Calculated properties

- CoGeTe [Pc]: DFT-r2SCAN formation energy per atom -0.04 eV/atom